Calculated properties

1. Pt9Al2In [P-3m1]: PBEsol density of states within about 0.4 eV of the Fermi energy 0.615 states/eV per atom, isotropic shear modulus μ (Hill approximation) 91.21 GPa, E_Hill 243.4 GPa, elastic stiffness constant C11 378.5 GPa, elastic stiffness constant C12 183.2 GPa, elastic stiffness constant C13 170.8 GPa
2. TlK4F5 [#79]: PET-MAD-S 1.6 (machine-learned potential) lowest zone-center optical phonon frequency (negative if imaginary) 53.82 1/cm